Simulation summary

According to r2SCAN+rVV10, the band of the O-C stretch of CH3 bonded to O (mixed with the bend of OH bonded to Si; the highest in wavenumber of 3 such; one mode per cell) at the reacting site before the step O-H* + O-Hf(OMe)3* → (O)2Hf(OMe)2* + MeOH (earlier: Hf(OMe)4 monomer binds at O-H and loses OMe as MeOH) on amorphous SiO2 with 4.1 OH per nm² (1.5 nm² cell) (remark: such values missed their lab check in r2SCAN+rVV10; one small patch, and a learned potential made the glass) has a harmonic vibrational frequency of 1209 cm⁻¹ and a harmonic wavenumber ν̃ of the deuterated analogue (D instead of H) of 1198 cm⁻¹.